{"formula": "Ca₂Sc₃S₆", "sg": "#12", "xc": "MACE-MPA-0 (machine-learned potential)", "heat of formation [eV/atom]": -2.03}